- Na$_{5}$H$_{3}$F$_{2}$ [#12]: r²SCAN ΔH$_{f}$ -1.35 eV/atom
- ScGa$_{2}$AlN$_{4}$ [#65], (010) biaxial strain, ε = +1%: r²SCAN unit-cell parameter a 6.089 Å, length of lattice vector b 8.401 Å, c-axis lattice parameter 3.052 Å, ρ 5.689 g/cm3, mean nearest-neighbour (NN) spacing 2.075 Å, distance from gallium to the closest atom in its first coordination shell 2.102 Å
- AuPt3 [Pmmm], on the lattice of RhPt3: r²SCAN dimensionless electron–phonon coupling λ$_{el}$-ph 0.372, electronic mean free path ℓ at room temperature 8.820 nm
- LaO$_{2}$ [#139]: r²SCAN calculated E$_{gap}$ 0.00 eV